Simulation summary

We ran transition-state theory on r2SCAN+rVV10 on (cyclopentadienyl)tris(dimethylamido)hafnium adsorbed on a full inhibitor layer of butylphosphonic acid (bound by BuPO3H2 → PC4H10O3* + ½ H2; 5.4 per nm²), less one molecule per cell, on bare (111) face of copper (1.48 nm² cell, gas at 10 Pa) (remark: not checked against measurements; the reference layer relaxed to a lower form; with estimated vibrations) and found that its log10(θ) at adsorption-desorption equilibrium for the intact molecule, 250 °C, reactions ignored is -10.4.

We ran BEEF-vdW on rescaled rev-vdW-DF2 geometries on a single chlorine solute atom on a substitutional site 3.0 Å below the (100) surface of molybdenum (remark: the same calculation in rev-vdW-DF2 missed its lab check on pure metals) and found that its substitution energy of Cl for Mo (Cl referenced to gas-phase HCl minus ½ H2, Mo to solid Mo) is 3.69 eV and its ΔE_seg (this site minus the equivalent site at 4.6 Å depth) is -0.69 eV.